First-principles data

Task: estimate the r2SCAN+rVV10 result for ScGeSe in P4/nmm, tetragonal.
Answer: V/N 19.4 Å^3/atom

Task: estimate the RPA, on RPBE's structures result for the (211) surface plane of Zr₄CuAl in I422, tetragonal.
Answer: E_ads^RPA(CO) -3.19 eV